Calculations on the reaction Hf(MeCp)(NH)* → Hf(MeCp)N* + H* on Hf/N-terminated HfN(100) with harmonic transition-state theory on r2SCAN+rVV10//rev-vdW-DF2 (remark: the same calculation in rev-vdW-DF2 missed its lab check on barriers; the barrier may be too low, as DFT didn't follow the whole path) yield a log10 of the forward rate constant in s⁻¹ (200 °C) of 3.1, a log10 of the forward rate constant in s⁻¹ (300 °C) of 4.7, a log10 of the forward rate constant in s⁻¹ (400 °C) of 5.9 and a log10 of the backward rate constant in s⁻¹ (300 °C, per site at unit coverages) of 6.7.

Calculations on interstitial O near the SiO<sub>2</sub>/4H-SiC interfaces on both polar faces (model 3) (0.7 Å into the amorphous SiO2 from interface 1, the Si face, (0001), of 4H-SiC against SiO2, bonded to 1 C + 1 Si at charge +2, bonded to 2 Si at charge -2, Fermi level at the VBM of 4H-SiC, against O2 molecules) with HISS (remark: one site in one model; a charge may be bound only by the small cell; not checked against measurements) yield a formation energy (charge -1) of 0.29 eV.

Calculations on the reaction SiH(CH<sub>3</sub>)<sub>3</sub> + HF → SiF(CH<sub>3</sub>)<sub>3</sub> + H<sub>2</sub> in aqueous solution (1 M in pure H2O, no dissociation, no explicit solvent waters) with LC-ωPBE-D3(BJ)/SMD//B3LYP-D4 (remark: checked against only a few measurements; the continuum hydrates HF too weakly) yield a Gibbs energy of reaction at 25 °C of -117.8 kJ/mol.

Calculations on the etch step (*O)SiF2(CH3) + HF(g) + H2O(g) → *OH + H2O(g) + SiF3(CH3)(g) (HF breaking the last Si-O back bond, with H2O as the proton's relay) on α-cristobalite SiO<sub>2</sub>(101) at a single-silanol coverage of 4.9 groups/nm² (1.63 nm² supercell) with rev-vdW-DF2//r2SCAN+rVV10 (remark: r2SCAN+rVV10 missed its lab check on barriers) yield an activation barrier (from the adsorbed state) of 0.95 eV, a transition-state energy (relative to the separated reactants) of -0.41 eV, a reverse barrier (from the adsorbed products) of 0.60 eV and an overall barrier (largest rise from any state to a later one, desorption included) of 1.32 eV.

With harmonic transition-state theory on optB88-vdW//rev-vdW-DF2, we obtain for SiH<sub>3</sub>Cl* dissociation to SiH<sub>2</sub>Cl* + H* on the (10-12) face of Si-terminated NbSi<sub>2</sub> carrying 3.9 N(CH<sub>3</sub>)<sub>2</sub> per nm² (1.53 nm² surface supercell) (remark: the same calculation in rev-vdW-DF2 missed its lab check on clean surfaces' barriers; an adsorbed state may be short-lived; the layer rearranges into a higher form than its reference, and a lower one may exist) a log10 of the forward rate constant in s⁻¹ (200 °C) of 8.3, a log10 of the forward rate constant in s⁻¹ (300 °C) of 8.8 and a log10 of the forward rate constant in s⁻¹ (400 °C) of 9.1.

With HSE06//r2SCAN+rVV10, we obtain for hydroxylated m-ZrO<sub>2</sub>(001) (7.5 bridging OH nm⁻²) after exchange of 7.5 OH nm⁻² for Br (surface unit cell of 1.07 nm²) a shift of the vacuum level from the unmodified surface (against the potential deep in the slab) of 0.92 eV.

With TASK on r2SCAN geometries, we obtain for bulk AlP (F-43m) in which 3.12% of the phosphorus sites are occupied by selenium (impurity density 7.6×10²⁰ cm⁻³) (non-SOC calculation, ordered array of neutral impurities, host at its undoped r2SCAN lattice constants) (remark: not checked against measurements) a band velocity relative to the undoped band's (corrected for the array's band folding, at the Fermi surface) of 1.02, a spectral weight kept by the unfolded band (at the Fermi surface) of 89 %, a share of the band on Se (at the Fermi surface) of 2.8 % and a share of the band on the replaced atom before doping (at the Fermi surface) of 1.6 %.

With HSE06 at r2SCAN's lattice, we obtain for N on O's site next to a vacancy of O in α-SnO (space group P4/nmm) (charge -1, C1 but nearly C2 symmetry) a mean distance from N to 4 Sn neighbours (for the defect's N) of 2.170 Å.